Computed values

Crystal & Space group & System & Method & Calculated band gap E$_{g}$ [eV] \\
\hline
(110)-oriented Al$_{2}$Co$_{3}$Si surface & P4/mmm & film 5.9 angstroms in thickness & HSE & 0.00 \\
(100)-oriented V$_{2}$GeO$_{6}$ surface & C2/m & film 13.8 angstroms in thickness & r²SCAN & 0.00 \\